| Formula | Symmetry | System | Method | Mean atomic volume [Å³/atom] |
|---|---|---|---|---|
| BaIrSb | I41md | no spin | r²SCAN | 28.5 |